Calculated properties

An aluminum-for-cobalt substitution (Al_Co) in orthorhombic Co2 La5 Te1 (space group Fmmm) (1 in every 8 substituted) was studied in DFT (PBEsol), where its density of states within about 0.4 eV of the Fermi level equals 1.067 states/eV per atom.
Within r2SCAN-L, a neutral N vacancy (site 2 of 3) in Zr5TiN6 (space group P-3m1) (36-atom cell) is found to have a density of states within about 0.4 eV of the Fermi level of 0.375 states/eV per atom.
Within DFT (r2SCAN), rock-salt LuS (space group Fm-3m) is found to have a density of states within about 0.4 eV of the Fermi level of 0.378 states/eV per atom, a shear modulus (Hill average) of 49.83 GPa, a Young's modulus (Hill average) of 130.1 GPa, an elastic constant C11 of 281.1 GPa, an elastic constant C12 of 26.53 GPa and an elastic constant C44 of 23.38 GPa.
Within TM, L12 PdCu3 is found to have a density of states within about 0.4 eV of the Fermi level of 0.389 states/eV per atom.